Task: estimate the result of a mean-field microkinetic model on optB88-vdW//rev-vdW-DF2 (worse than guessing on published processes) for thermal atomic layer deposition of iridium on the Ir(100) surface from Ir(EtCp)(chd) followed by N2H4 (doses: 10 Pa for 2 s then 100 Pa for 10 s, with 5 s purges, chd: 1,3-cyclohexadiene) (remark: this model missed its lab check; the model has no sink for the precursor's carbon, so any that stays limits growth; no sign that the precursor is stable).
Answer: maximum deposition temperature within the ALD window, scanned from 50 to 400 °C 400 °C